Computed values

At the LAK on r2SCAN geometries level, a Zn atom (bonded to 4 O and 1 H; to 4 O without the defect; 1.90 Å from the defect) at an O vacancy holding one H (charge +1; as H on metal; the missing O was bonded to 2 In, 1 Ga and 1 Zn; nearest metals Ga at 1.8 Å, Zn at 2.0 Å, In at 2.5 Å, In at 3.1 Å and In at 3.7 Å) in InGaZnO4 (amorphous, low density, 5.24 g/cm³) (remark: such values missed their lab check; a learned potential made the glass) shows a quadrupole coupling C_Q of ⁶⁷Zn of 34.6 MHz.